1. HfAgAu7 (Fmm2, #42): r2SCAN (remark: doubtful: the cell and its end members may not have kept one structure) mixing enthalpy with respect to I4/mmm HfAu8 and I4/mmm HfAg8 -21.22 meV/atom